crystal & space group & system & functional & remark & surface energy γ [J m-2] & experiment \\
\hline
gamma-molybdenum monocarbide(11$\bar{2}$0) surface & - & 10.2 Å film & r2SCAN & doubtful: it includes the strain energy of another functional's geometry & 3.54 & - \\
RbAgHfTe$_{3}$(001) surface & P2$_{1}$/m, #11 & 10.0 Å film & PW91 & doubtful: it includes the strain energy of another functional's geometry & 0.17 & - \\
rock-salt YSb & Fm-3m & (001) surface, 18.4 Å film & PBEsol & - & 0.63 & - \\
FeMn(110) surface & Pm$\bar{3}$m, #221 & 5.9 Å film & LDA & - & 3.30 & - \\
yttrium platinum antimonide (YPtSb) & F$\bar{4}$3m, #216 & (110)-oriented surface, 4.6 Å film & r2SCAN & - & 1.18 & - \\
zinc-blende cadmium(II) telluride(110) surface & - & 16.1 Å film & PBEsol & - & 0.27 & - \\
Mg2CdZnO4 & Amm2 & (010) surface, 16.0 Å film & r2SCAN & - & 1.03 & - \\
Cs$_{2}$SnBr$_{2}$I$_{4}$(110) surface & Imm2, #44 & 6.6 Å film & PET-OMat-S (machine-learned potential) & - & 0.03 & - \\
CeFeNiSi(001) surface & Cmcm, #63 & 4.0 Å film & PET-OMat-S (machine-learned potential) & - & 1.49 & - \\
molybdenum (Mo) & Im$\bar{3}$m, #229 & (001)-oriented surface, 9.4 Å film & PBEsol & - & 3.55 & Mo (Im-3m): mean surface energy = 1.96 J/m² (at melting point) \\
PtSn$_{4}$(001) surface & Ccce, #68 & 9.6 Å film & PBEsol & - & 0.79 & - \\
chromium(III) tantalate (CrTaO$_{4}$) & I4$_{1}$md, #109 & (110)-oriented surface, 4.6 Å film & r2SCAN & - & 1.38 & - \\
β-Ga2O3 & C2/m & (001) surface, 5.6 Å film & PBEsol & - & 0.87 & - \\
AuAgIn(11$\bar{2}$0) surface & R3m, #160 & 6.2 Å film & r2SCAN & doubtful: it includes the strain energy of another functional's geometry & 0.55 & - \\
Mg3Zn2CdO6 & P31m & (10-10) surface, 14.9 Å film & PBE+D3 & doubtful: it includes the strain energy of another functional's geometry & 1.45 & - \\
TaNb$_{2}$C$_{3}$(001) surface & Immm, #71 & 4.8 Å film & PET-OMAD-S (machine-learned potential) & - & 3.29 & - \\
TaNbN(100) surface & P4/nmm, #129 & 4.7 Å film & PET-OMat-S (machine-learned potential) & - & 2.15 & - \\
CaGa$_{2}$C$_{2}$(110) surface & P2/m, #10 & 10.2 Å film & PBE & - & -0.12 & - \\
ordered Ga$_{0.25}$Al$_{0.75}$P$_{0.25}$As$_{0.75}$(010) surface & Cm, #8 & 4.0 Å film & PBEsol+D3(BJ) & doubtful: it includes the strain energy of another functional's geometry & 0.92 & - \\
alpha-quartz SiO2 & P3221 & (0001) surface, 14.7 Å film & PBE & - & 2.17 & SiO2 (quartz, P3121): mean surface energy = 0.78 J/m² (powder) \\
Zr$_{2}$TiN$_{3}$(10$\bar{1}$0) surface & P$\bar{3}$m1, #164 & 8.2 Å film & MACE-MPA-0 (machine-learned potential) & - & 2.43 & - \\
SnSi$_{3}$CGe$_{3}$(010) surface & Cm, #8 & 5.8 Å film & PBEsol & - & 1.09 & - \\
SrScSi$_{4}$(100) surface & I$\bar{4}$m2, #119 & 4.2 Å film & PET-OMat-S (machine-learned potential) & - & 0.64 & - \\
orthorhombic palladium monosilicide(100) surface & - & 8.3 Å film & WC & doubtful: it includes the strain energy of another functional's geometry & 1.77 & - \\
Cu2Sb-type MnAlGe & P4/nmm & (001) surface, 17.5 Å film & PBEsol & - & 1.47 & - \\
FeCo$_{2}$(11$\bar{2}$0) surface & P$\bar{6}$m2, #187 & 6.1 Å film & EAM (force field) & - & 2.11 & - \\
Ca$_{3}$Au(100) surface & Pnma, #62 & 11.7 Å film & rev-vdW-DF2 & doubtful: it includes the strain energy of another functional's geometry & 0.71 & - \\
Ti$_{4}$C$_{3}$N(11$\bar{2}$0) surface & R$\bar{3}$m, #166 & 6.0 Å film & PET-OMAD-S (machine-learned potential) & - & 3.63 & - \\
potassium aluminium tetrafluoride (KAlF$_{4}$) & I$\bar{4}$m2, #119 & (100)-oriented surface, 11.0 Å film & SevenNet-0 (machine-learned potential) & - & 0.20 & - \\
HfZrN2 & P-6m2 & (11-20) surface, 6.3 Å film & PBE & doubtful: it includes the strain energy of another functional's geometry & 2.52 & - \\
orthorhombic magnesium germanium nitride(010) surface & Pna2$_{1}$, #33 & 16.6 Å film & PBE & doubtful: it includes the strain energy of another functional's geometry & 1.69 & - \\
TiPtSi & Pnma & (010) surface, 7.6 Å film & MACE-MPA-0+D3(BJ) (machine-learned potential) & - & 2.93 & - \\